At the r2SCAN meta-GGA level, V<sub>La</sub><sup>×</sup> in hexagonal LaBr<sub>3</sub> [P6<sub>3</sub>/m, hexagonal] (24-atom supercell) shows a mean radial shift ⟨Δr⟩ of the defect's first neighbours (negative if inward) of 0.074 Å and a maximum host-atom displacement of 0.212 Å. At the rVV10 level, Hf3Ti2S10 [C2/m] (remark: doubtful) shows a conduction-band effective mass of 0.84 m_0. At the r2SCAN meta-GGA level, Cs<sub>Rb</sub> in Ag1 C2 Rb1 [P4/mmm, tetragonal] (1 of 8 replaced) shows a lattice parameter a of 4.538 Å, a unit-cell parameter c of 5.292 Å, an average nearest-neighbor distance at the 8-coordinate dopant site of 3.358 Å and a volume change per atom of 1.815 %. According to r2SCAN meta-GGA, Cl<sub>Br</sub> (site 1 of 3) in Br3 Cu1 Rb2 [Pnma, orthorhombic] (1 of 24 replaced) has a lattice parameter a of 13.14 Å, a unit-cell edge length b of 4.398 Å, a unit-cell parameter c of 13.62 Å, an average distance from the impurity site to its closest neighbour of 2.308 Å and a volume change per atom of -0.492 %. At the DFT (PBEsol) level, Al1 Pt5 Zn2 [Pbam, orthorhombic] shows an average DOS within approximately ±0.4 eV of the Fermi level of 0.385 states/eV per atom. At the r2SCAN meta-GGA level, Cu6SeS3Cl4 [R3] shows a ΔE<sub>f</sub> of -0.3 eV atom⁻¹. At the r2SCAN meta-GGA level, Sn substituting for Ge (6-fold site) in ZrRh6Ge4 [P-6m2] (12.5% Sn) shows a lattice parameter a of 7.201 Å, a unit-cell parameter c of 3.761 Å, an average nearest-neighbor distance at the 6-coordinate dopant site of 2.602 Å and a volume change per atom of 2.381 %. At the HSE06 hybrid DFT level, the (100) surface of Y2RhAl4Ge2 [I4/mmm] (8.3 Å film) (remark: doubtful: it includes the strain energy of another functional's geometry) shows a surface energy σ of 1.4 J m⁻². According to DFT (PBEsol), Al1 Au4 Fe15 Zr4 [R3m, rhombohedral] has an average DOS within approximately ±0.4 eV of the Fermi level of 0.891 states/eV per atom, a spin polarization P close to the Fermi level of -31.79 % and a largest local magnetic moment (spin contribution) of 1.982 μB. According to B3PW91, Ni<sub>Ti</sub> in cubic perovskite SrTiO<sub>3</sub> (doped with 25% nickel) has a calculated maximum bandgap in the neighbourhood of the Fermi energy of 1.969 eV and a calculated ε(lowest unoccupied) − ε(highest occupied) of 1.969 eV. In the lab, undoped SrTiO3 (cubic perovskite, Pm-3m) shows a band gap of 3.25 eV. According to PBEsol+D3, the (100) surface of Sr4PbSe5 [I4/m] (4.9 Å film) (remark: doubtful: it includes the strain energy of another functional's geometry) has a surface energy σ of 0.8 J m⁻². According to r2SCAN meta-GGA, a (100)-oriented slab of Bi1 Ca1 Pd1 (thickness t ≈ 11 Å (ordered-cell indices), In substitution at the outermost Bi sites) has a work function Φ of 3.8 eV. At the r2SCAN meta-GGA level, Cl1 I1 K2 [P4/mmm, tetragonal] shows a K<sub>0</sub> of 14 GPa. According to r2SCAN meta-GGA, Mo1 N4 Nb2 Zr1(11-20) surface [P3m1, trigonal] (t<sub>film</sub> = 6.0 Å) has a mean nearest-neighbour distance of 2.061 Å, a distance between the top and bottom atomic planes of the slab of 4.652 Å and a smallest interatomic separation of 1.961 Å. At the DFT (PBEsol) level, Ga4 La9(101) surface [I4/m, tetragonal] (t<sub>film</sub> = 9.3 Å) shows a surface energy σ of 0.9 J m⁻². According to PET-OMat-S (machine-learned potential), LaIrAs2 [R-3m] has a C44 of 63.06 GPa, a VRH Poisson's ratio of 0.310, a longitudinal wave velocity of the polycrystalline aggregate of 4.348 km/s, a shear sound speed (polycrystalline) of 2.280 km/s and a Debye temperature Θ<sub>D</sub> from the average sound velocity of 275.9 K. According to PET-OMAD-S (machine-learned potential), Al1 Pd2 Pt1 [C2/m, monoclinic] has an isotropic shear modulus μ (Hill approximation) of 64.56 GPa, a polycrystalline Young's modulus (Hill) of 174.0 GPa, a C11 of 239.4 GPa, a C12 of 174.4 GPa, a C13 of 160.8 GPa and a C33 of 245.2 GPa. According to WC, Pt5InGe [P4/mmm] has an average DOS within approximately ±0.4 eV of the Fermi level of 0.475 states/eV per atom. According to r²SCAN+rVV10+SOC, Ti<sub>Zr</sub> in Ag1 Hf1 Zr1 [I4mm, tetragonal] (1 of 9 replaced) has an average DOS within approximately ±0.4 eV of the Fermi level of 0.529 states/eV per atom. According to DFT (PBEsol), Cr1 Cu11 Pd4 [Amm2, orthorhombic] (pair in the close arrangement) has an average DOS within approximately ±0.4 eV of the Fermi level of 0.449 states/eV per atom, a spin polarization P close to the Fermi level of 25.63 %, a total spin moment per cell of 6.709 μB, a largest local magnetic moment (spin contribution) of 2.925 μB and a pair binding energy (negative = bound) of 0.125 eV. According to r²SCAN+rVV10, Hf<sub>Ca</sub> in Ca2 Cu4 Ge4 Y1 [C2/m, monoclinic] (1 of 6 replaced) has an average DOS within approximately ±0.4 eV of the Fermi level of 0.328 states/eV per atom. According to TM, Y2PdGe [Amm2] has a calculated energy band gap of 0.0 eV. At the r²SCAN+D3(BJ) level, S2 Se2 Ti1 Zr1 [P2/m, monoclinic] shows a mixing enthalpy with respect to P2/m ZrTiSe<sub>4</sub> and P2/m ZrTiS<sub>4</sub> of -5.584 meV/atom. At the DFT-LDA level, V<sub>Ge</sub><sup>×</sup> (site 11 of 11) in Ge11 Sn5 [P1, triclinic] (Ge-rich environment, 48 atoms per supercell) (remark: doubtful: it includes the strain energy of another functional's geometry) shows a defect formation energy of 0.8 eV.